LAK with a full core hole on r2SCAN geometries gives the O atom (of those within 4 Å) whose 1s level changes most at an O vacancy (charge 0) in amorphous In-Ga-Zn oxide (In:Ga:Zn = 1:2:1) (remark: such values missed their lab check; a learned potential made the glass; some sites include a lasting rearrangement of the glass) a 1σ(E_centroid) for O K-edge XAS over 32 sites of 0.26 eV, a spectral centroid Ec of the O K-edge absorption over 528–548 eV at 1 eV broadening, calibrated using the measured ZnO peak and averaged over the 7 sites with 2 Ga + 1 Zn coordination of 538.73 eV, a spectral centroid Ec of the O K-edge absorption over 528–548 eV at 1 eV broadening, calibrated using the measured ZnO peak and averaged over the 3 sites with 2 In + 1 Ga coordination of 538.35 eV, a spectral centroid Ec of the O K-edge absorption over 528–548 eV at 1 eV broadening, calibrated using the measured ZnO peak and averaged over the 4 sites with 1 In + 2 Ga coordination of 538.62 eV, an O K-edge NEXAFS centroid position (528 to 548 eV, broadened by 1 eV, energy axis calibrated on the experimental ZnO peak, mean of the 9 absorbing sites with a first coordination shell of 1 In, 1 Ga and 1 Zn) of 538.57 eV and an O K-edge NEXAFS centroid position (528 to 548 eV, broadened by 1 eV, energy axis calibrated on the experimental ZnO peak, mean of the 3 absorbing sites with a first coordination shell of 1 In, 1 Ga and 2 Zn) of 538.63 eV.